Calculated properties

## YRh2B2C (I4/mmm), (100) surface, 3.7 Å film
PBEsol results
work function Φ: 4.28 eV

## (001) MgZrRh surface (Pnma), slab thickness = 16.3 Å
PBEsol results
work function Φ: 3.57 eV

## (001) CoPt2 surface (Cmcm), slab thickness = 3.8 Å
optPBE-vdW results
work function Φ: 5.61 eV

## (10-10) Nb6CN2 surface (P-31m), slab thickness = 13.8 Å
PBEsol results
work function Φ: 3.65 eV

## (110) Ti2Ga3 surface (P4/m), slab thickness = 4.4 Å
r2SCAN+SOC results
work function Φ: 3.78 eV

## (001) Hf2RuAu6 surface (C2/m), slab thickness = 12.4 Å
optB88-vdW results
work function Φ: 4.45 eV

## (110) ZrIrPdAl surface (F-43m), slab thickness = 4.5 Å
r2SCAN results
work function Φ: 3.88 eV

## (0001) Pd2Sn3 surface (P63/mmc), slab thickness = 13.0 Å
PBEsol results
work function Φ: 4.01 eV

## (001) Fe2Pt surface (I41/amd), slab thickness = 22.6 Å
EV93 results
work function Φ: 4.18 eV

## (100) NiZn13 surface (C2/m), slab thickness = 10.4 Å
r2SCAN results
work function Φ: 4.54 eV

## (101) Al4Si surface (I4/m), slab thickness = 13.5 Å
r2SCAN results
work function Φ: 4.23 eV

## Ti2MoMn3, (110) film, about 8 Å thick, with Co for the outermost Mn
HISS results
work function Φ: 4.48 eV

## (100) La3B2N4 surface (Immm), slab thickness = 7.2 Å
r2SCAN+SOC results
work function Φ: 2.82 eV

## (11-20) Mn4AuC2As surface (P-6m2), slab thickness = 7.4 Å
r2SCAN results
work function Φ: 4.51 eV

## Rh2NiAl4 (R-3m), (0001) surface, 20.0 Å film
HSE06 results
work function Φ: 4.36 eV

## ScNiAlN (P4/nmm), (100) surface, 9.9 Å film
HSE06 results
work function Φ: 3.55 eV

## (110) Gd2AgZn surface (P4/mmm), slab thickness = 5.1 Å
PBEsol results
work function Φ: 3.16 eV

## (100) Y4AsTe3 surface (I4/mmm), slab thickness = 15.0 Å
N12 results
work function Φ: 2.75 eV

## ZrTi3Te8, sheet
WC results
work function Φ: 4.98 eV

## (001) La4YSe5 surface (I4/m), slab thickness = 9.0 Å
LDA results
work function Φ: 2.71 eV

## (100) PtAg2 surface (P2/m), slab thickness = 13.8 Å
r2SCAN+SOC results
work function Φ: 4.76 eV

## HfTa2Te6 (C2/m), sheet, 2 layers
optPBE-vdW results
work function Φ: 4.85 eV

## (110) Fe2Co surface (I4/mmm), slab thickness = 9.9 Å
HSE12s results
remark: doubtful: the cells may be in different spin or electronic states, so their differences needn't come from the stated change
work function Φ: 4.46 eV

## GaSF (P3m1), 2D sheet, thickness of 4 layers
HISS results
remark: doubtful
work function Φ: 3.08 eV

## SrCu3 (R-3m), (11-20) surface, 6.2 Å film
r2SCAN results
work function Φ: 3.47 eV

## Ir2BiO6 (P-31m), (11-20) surface, 7.9 Å film
r2SCAN results
remark: not the ground state
work function Φ: 5.74 eV

## (101) Hf5CuZn4 surface (P4/mmm), slab thickness = 9.5 Å
LDA results
work function Φ: 3.51 eV

## (110) Pt5Pd3 surface (P4/mmm), slab thickness = 5.9 Å
r2SCAN+rVV10 results
work function Φ: 5.51 eV

## (110) Ti4Al5 surface (I4/mmm), slab thickness = 12.2 Å
r2SCAN results
work function Φ: 4.44 eV

## (001) Au3GaSn surface (P21/m), slab thickness = 8.6 Å
AM05 results
work function Φ: 4.17 eV

## (100) Ru2NiCuAl4 surface (I4mm), slab thickness = 4.0 Å
PBEsol results
work function Φ: 4.84 eV

## Ag2Cr2TiSe6 (P-31m), (10-10) surface, 16.3 Å film
PBEsol results
work function Φ: 4.91 eV